Computed values

Q: What does a test of r²SCAN+U's magnetic order (no splitting calculated) give for WMnCuO5F (Pna2_1) (remark: not an altermagnet)?
A: The mean altermagnetic splitting in HSE06 is 0.000 eV.

Q: What does a test of r²SCAN+U's magnetic order (no splitting calculated) give for Mn2Li6O5F3 (C2/m) (remark: not an altermagnet)?
A: The mean altermagnetic splitting in HSE06 is 0.000 eV.